At the GGA-PBE level, Li$_{2}$NbTaO$_{6}$ (R3, No. 146) (on the lattice of Li2NbBiO6) (remark: doubtful) shows a CBM effective mass of 2.99 mₑ.
According to r²SCAN, LaYLu$_{2}$O$_{6}$ (P4/mmm, No. 123) has a CBM effective mass of 0.74 mₑ.
According to PBE+D3(BJ), ordered InSe$_{0.5}$S$_{0.5}$ (Pm, No. 6) has a CBM effective mass of 0.10 mₑ.
According to GLLB-SC, HfSn$_{3}$O$_{8}$ (I-42m, No. 121) (on the lattice of HfZr3O8) has a CBM effective mass of 0.29 mₑ.
At the GGA-PBEsol level, BaBeS$_{2}$ (P3m1, No. 156) shows a CBM effective mass of 0.33 mₑ.
At the MS2 level, BaCaTi$_{2}$O$_{6}$ (P4mm, No. 99) (remark: doubtful) shows a CBM effective mass of 0.75 mₑ.
According to r²SCAN, BaSrHfZrO$_{6}$ (F-43m, No. 216) has a CBM effective mass of 0.51 mₑ.
According to vdW-DF-cx, a sheet of caesium fluoride (remark: doubtful) has a CBM effective mass of 0.51 mₑ.
According to GGA-PBEsol, HfSnGe2O8 (I-4) (-1.6% uniaxial strain along [001]) has a CBM effective mass of 0.28 mₑ.
At the GGA-PBEsol level, CuAlPt2F12 (P-1) (remark: doubtful) shows a CBM effective mass of 2.93 mₑ.
According to PBE+D3, ordered AlSe$_{0.625}$S$_{0.375}$ (P3m1, No. 156) (on the lattice of Ga8Se5S3) has a CBM effective mass of 0.53 mₑ.
At the GGA-PBEsol level, Cu$_{2}$GaAlO$_{4}$ (P-3m1, No. 164) shows a CBM effective mass of 0.55 mₑ.
According to rev-vdW-DF2, SnGeO$_{3}$ (C2/m, No. 12) (-1.5% biaxial strain in the (001) plane) has a CBM effective mass of 0.35 mₑ.
At the GGA-PBEsol level, GeC7 (P-43m) (-1% biaxial strain in the (001) plane) shows a CBM effective mass of 0.43 mₑ.
At the GGA-PBEsol level, MgCdCu4Si2Se8 (Pm) shows a CBM effective mass of 0.09 mₑ.
According to DFT-LDA, ordered InCl$_{0.5}$I$_{0.5}$ (Amm2, No. 38) (+1.5% uniaxial strain along [010], other dimensions held) has a CBM effective mass of 0.26 mₑ.
According to r²SCAN, Ruddlesden-Popper distrontium stannate (I4/mmm, No. 139) (+1.6% biaxial strain in the (110) plane) has a CBM effective mass of 0.36 mₑ.
According to GGA-PBEsol, Ge$_{3}$CO$_{8}$ (Cmmm, No. 65) has a CBM effective mass of 0.24 mₑ.
According to GGA-PBE, Ba$_{2}$BiTaO$_{6}$ (Pmm2, No. 25) (on the lattice of Pb2BiTaO6) has a CBM effective mass of 0.97 mₑ.
According to PW91, AlBN$_{2}$ (P-6m2, No. 187) has a CBM effective mass of 0.83 mₑ.
At the r²SCAN level, GaScSi$_{2}$O$_{7}$ (C2, No. 5) shows a CBM effective mass of 0.78 mₑ.
At the GGA-PBEsol level, Sc$_{3}$InGa$_{2}$N$_{6}$ (Cm, No. 8) shows a CBM effective mass of 0.46 mₑ.
According to r²SCAN, BaTiO$_{2}$S (P4/mmm, No. 123) has a CBM effective mass of 0.43 mₑ.
According to GGA-PBE, ordered Mg$_{0.6}$Zn$_{0.4}$O (C2/m, No. 12) (+1.5% uniaxial strain along [001]) has a CBM effective mass of 0.28 mₑ.